Computed values

Cs2ScAlS4 (No. 82) by r2SCAN+rVV10 -> volume per atom 30.6 A^3/atom
K3Cr4F12 (No. 166) by r2SCAN+U+rVV10 -> ΔEf -2.84 eV per atom